1. cyclic CH2CH2CH2CH2CH2 adsorbed on the Co(0001) surface: optB88-vdW//rev-vdW-DF2 (remark: the same calculation in rev-vdW-DF2 missed its lab check on binding energies) harmonic ΔG_ads at 200 °C, 10 Pa 0.52 eV, harmonic ΔG_ads at 300 °C, 10 Pa 0.75 eV, harmonic ΔG_ads at 400 °C, 10 Pa 0.98 eV
2. the gas-phase dissociative electron attachment e⁻ + Os(OH)2 → Os(OH) + OH⁻: CCSD(T)//ωB97X-D3(BJ) (remark: not checked against measurements; a ground state's spin is unsure) thermodynamic energy threshold E_thr at 0 K 2.51 eV
3. WOI3 (Pnnm): rev-vdW-DF2 (remark: not checked against measurements; open d shells are described poorly without a U) harmonic-phonon ΔH_f at 298 K relative to W(s), O2(g) at 1 bar and I2(g) at 1 bar -0.929 eV/atom
4. clean Cu(111), reaction Hf(NMe2)4 → Hf(NMe2)3* + NMe2* (Hf(NMe2)4 = tetrakis(dimethylamido)hafnium) at a full inhibitor layer of 1,3-dimethylimidazol-2-ylidene (bound by IMe → C5H7N2* + ½ H2; 3.4 per nm²), less one molecule per cell,, at a gas pressure of 10 Pa, in a 1.48 nm² simulation cell: transition-state theory on optB88-vdW//r2SCAN+rVV10 (remark: not checked against measurements; the inhibitors move aside, over an unknown barrier; with estimated vibrations) log10(k/s⁻¹) from the adsorbed state at 250 °C -17.0
5. atomic O adsorbed on Rh(211) precovered with 1.7 hfac per nm², 1.78 nm² cell, hfac: hexafluoroacetylacetonate: rev-vdW-DF2 (remark: this method missed its lab check on clean surfaces; the search may have missed a lower arrangement of the layer; the clean surface's cell may differ in width) ΔΔE_ads vs. clean surface (positive = weaker binding) 0.03 eV
6. O2 adsorbed on fluorinated rutile SnO2(110), with 4.7 terminal F and 4.7 bridging F per nm², coverage 0.78 per nm², intact: rev-vdW-DF2//r2SCAN+rVV10 (remark: not checked against measurements; the gap nearly closes, so it's sensitive to the cell and method; depends on the slab's thickness) electronic adsorption energy ΔE_ads, exothermic negative -0.15 eV
7. an isolated pair of neutral Fe and Sb atoms, lowest electronic state found, classical scattering by the repulsive part of the potential, by centre-of-mass energy: scalar-relativistic LDA (remark: not checked against measurements) MTCS at 100 eV 4.36 Å², MTCS at 300 eV 2.76 Å², MTCS at 1000 eV 1.47 Å², MTCS at 3000 eV 0.783 Å²
8. aqueous species NiBr(H2O)5⁺, octahedral, spin multiplicity 3: B3LYP-D4/C-PCM with 12 explicit outer waters mean length of the Ni–Br bonds 2.613 Å, mean nickel–oxygen distance for inner-sphere water ligands 2.105 Å, H-bond count with outer waters (solute as donor) 9, n_HB accepted from outer-shell waters 7